When La2Pt2BiSb (P-4m2) is calculated with PBEsol0 (remark: doubtful: it includes the strain energy of another functional's geometry), the mixing energy relative to LaPtBi and LaPtSb in the F-43m structure is 1.814 meV atom⁻¹.